DFT results

crystal & space group & theory & result \\
\hline
Hf11N12 & R-3m & r²SCAN & bulk modulus 256 GPa \\
TcCrOF5 & P2/c, no. 13 & r²SCAN+U & shear modulus 45 GPa; Young's modulus 99 GPa \\
CoSrO2F & P-1, no. 2 & r²SCAN+U & density 5.23 g/cm³; energy above competing phases 33 meV/atom \\
YSc4N5 & R-3m & r²SCAN & density 4.68 g/cm³; energy above competing phases 40 meV/atom; cohesive energy 6.51 eV/atom \\